According to DFT (r2SCAN), Ni2PdB (Cmcm) has an imaginary part of the interband dielectric function at 3 eV of 9.8 and an imaginary part of the interband dielectric function at 5 eV of 6.5. According to DFT (r2SCAN), YCo<sub>9</sub>Si<sub>2</sub> (I4<sub>1</sub>/amd, no. 141) has a volume of 12.2 Å³ per atom.